YLaCl6 (space group P-6, No. 174), +2% (0001) biaxial strain by GGA-PBEsol (remark: doubtful) => orientationally averaged effective hole mass (harmonic average) 1.124 mₑ
Li2TaNbO6 (space group R3, No. 146) by GGA-PBE => orientationally averaged effective hole mass (harmonic average) 1.814 mₑ
27R-SiC, -1.2% (0001) biaxial strain by GFN1-xTB (tight binding) => orientationally averaged effective hole mass (harmonic average) 1.089 mₑ [experiment: unstrained SiC (6H, P63mc): hole mass = 1 m_e]
Cd3Sc2SiO8 (space group Cm, No. 8) by GGA-PBE (remark: doubtful) => orientationally averaged effective hole mass (harmonic average) 2.383 mₑ
Sr2CaMoO6 (space group Fm-3m, No. 225), P = 6 GPa by GGA-PBE (remark: doubtful) => orientationally averaged effective hole mass (harmonic average) 1.492 mₑ
NaLiAg2In4S8 (space group C2), +3% biaxial strain in the (001) plane by r²SCAN => orientationally averaged effective hole mass (harmonic average) 0.584 mₑ, energy relative to the unstrained structure 9.424 meV/atom, average in-plane normal stress (+ tensile, − compressive) 2.051 GPa
HfPtS4 (space group P2/m) by GLLB-SC => orientationally averaged effective hole mass (harmonic average) 0.570 mₑ
In4GaP4As (space group Cm), -2% biaxial strain in the (001) plane by GGA-PBEsol => orientationally averaged effective hole mass (harmonic average) 0.308 mₑ, energy relative to the unstrained structure 6.536 meV/atom, average in-plane normal stress (+ tensile, − compressive) -2.129 GPa
double perovskite Ba2ZnMoO6, -1.5% (001) biaxial strain by GGA-PBEsol (remark: doubtful) => orientationally averaged effective hole mass (harmonic average) 0.750 mₑ
Li3SrAlTe4 (space group P-43m), -2% biaxial strain in the (001) plane by GGA-PBE => orientationally averaged effective hole mass (harmonic average) 0.773 mₑ, energy relative to the unstrained structure 4.161 meV/atom, average in-plane normal stress (+ tensile, − compressive) -0.980 GPa
LiAsO3 (space group R-3c, No. 167) by DFT-LDA (remark: doubtful) => orientationally averaged effective hole mass (harmonic average) 1.286 mₑ
WSTe (space group R3m, No. 160), P = 1 GPa by PBE+D3(BJ) => orientationally averaged effective hole mass (harmonic average) 0.754 mₑ